Computed values

We ran r2SCAN meta-GGA on a Zn atom (with a share of the trapped electrons; neighbours O at 1.98, 2.04 and 2.07 Å; nearest metal Zn at 2.60 Å; 1.57 Å from the defect) at an O vacancy (charge 0; the missing O was bonded to 4 Zn; nearest metals Zn at 1.6 Å, Zn at 1.9 Å, Zn at 1.9 Å, Zn at 3.0 Å and In at 3.6 Å) in amorphous In-Ga-Zn oxide (In:Ga:Zn = 1:1:4) (remark: a learned potential made the glass) and found that its Δns in the atomic sphere relative to the same atom without the defect is 0.07.
We ran r2SCAN meta-GGA on an In atom (with a share of the trapped electrons; neighbours O at 2.18, 2.25, 2.25, 2.37 and 2.42 Å; nearest metal Ga at 2.65 Å; 5.7 Å from the defect) at interstitial H (charge -1; as a hydroxyl; nearest metals Ga at 2.3 Å, Ga at 2.4 Å, In at 2.7 Å, In at 2.8 Å and In at 3.0 Å) in a-InGaZnO (In:Ga:Zn = 2:3:1) (remark: a learned potential made the glass; metals trap two of the electrons, and in HSE06 such forms are almost never as stable as charge +1; includes a lasting rearrangement of the glass) and found that its Δns in the atomic sphere relative to the same atom without the defect is 0.10.
When a Ga atom (with a share of the trapped electrons; neighbours O at 1.83, 1.86 and 1.86 Å; nearest metal In at 2.76 Å; 1.73 Å from the defect) at an O vacancy (charge 0; the missing O was bonded to 2 In and 1 Ga; nearest metals In at 1.6 Å, Ga at 1.7 Å, In at 2.2 Å, In at 3.1 Å and Zn at 3.5 Å) in a-InGaZnO (In:Ga:Zn = 3:1:1) is calculated with r2SCAN meta-GGA (remark: a learned potential made the glass), the Δns in the atomic sphere relative to the same atom without the defect is 0.06.
We ran r2SCAN meta-GGA on an In atom (with a share of the trapped electrons; neighbours O at 2.10, 2.11, 2.23 and 2.25 Å; nearest metal In at 2.88 Å; 2.35 Å from the defect) at an O vacancy with one H 2.5 Å away (charge -1; as H on metal; the missing O was bonded to 3 In; the metals nearest to the vacant site are In at 1.9 Å, In at 2.2 Å, In at 2.4 Å, In at 2.5 Å and Ga at 3.6 Å) in amorphous In-Ga-Zn oxide (In:Ga:Zn = 5:1:6) (remark: a learned potential made the glass; it may ionize in a larger cell; metals trap two of the electrons, and in HSE06 such forms are almost never as stable as charge +1; includes a lasting rearrangement of the glass) and found that its Δns in the atomic sphere relative to the same atom without the defect is 0.07.
We ran r2SCAN meta-GGA on a Ga atom (with a share of the trapped electrons; neighbours O at 1.92, 1.94, 2.00 and 2.04 Å; nearest metal Ga at 2.49 Å; 3.25 Å from the defect) at interstitial H (charge -1; as a hydroxyl; nearest metals Ga at 2.4 Å, In at 2.6 Å, Ga at 2.7 Å, Ga at 2.8 Å and Ga at 3.1 Å) in indium gallium oxide (amorphous, 1 In per 2 Ga) (remark: a learned potential made the glass; metals trap two of the electrons, and in HSE06 such forms are almost never as stable as charge +1; includes a lasting rearrangement of the glass) and found that its Δns in the atomic sphere relative to the same atom without the defect is 0.07.
We ran r2SCAN meta-GGA on an In atom (with a share of the trapped electrons; neighbours O at 2.20, 2.28, 2.29 and 2.31 Å; nearest metal Zn at 2.73 Å; 1.7 Å from the defect) at an O vacancy with one H 3.4 Å away (charge -1; as H on metal; the missing O was bonded to 3 In and 1 Zn; the metals nearest to the vacant site are In at 1.7 Å, Zn at 2.0 Å, Zn at 2.2 Å, Zn at 2.7 Å and Zn at 3.0 Å) in indium zinc oxide (amorphous, 1 In per 3 Zn) (remark: a learned potential made the glass; it may ionize in a larger cell; metals trap two of the electrons, and in HSE06 such forms are almost never as stable as charge +1) and found that its Δns in the atomic sphere relative to the same atom without the defect is 0.21.
We ran r2SCAN meta-GGA on a Zn atom (with a share of the trapped electrons; neighbours O at 1.90 and 2.05 Å; nearest metal Zn at 2.39 Å; 1.72 Å from the defect) at an O vacancy (charge 0; the missing O was bonded to 1 In and 3 Zn; nearest metals Zn at 1.7 Å, Zn at 1.8 Å, In at 2.2 Å, Zn at 2.7 Å and In at 3.0 Å) in amorphous In-Zn oxide (In:Zn = 1:2) (remark: a learned potential made the glass; it may ionize in a larger cell; includes a lasting rearrangement of the glass) and found that its Δns in the atomic sphere relative to the same atom without the defect is 0.14.
We ran r2SCAN meta-GGA on an In atom (with a share of the trapped electrons; neighbours O at 2.14, 2.23 and 2.45 Å; H at 1.97 Å; nearest metal In at 3.24 Å; 1.52 Å from the defect) at an O vacancy with one H 3.1 Å away (charge -1; as H on metal; the missing O was bonded to 3 In; the metals nearest to the vacant site are In at 1.5 Å, In at 2.1 Å, In at 2.4 Å, Zn at 2.4 Å and In at 3.6 Å) in amorphous In-Zn oxide (In:Zn = 2:1) (remark: a learned potential made the glass; it may ionize in a larger cell; metals trap two of the electrons, and in HSE06 such forms are almost never as stable as charge +1; includes a lasting rearrangement of the glass) and found that its Δns in the atomic sphere relative to the same atom without the defect is 0.14.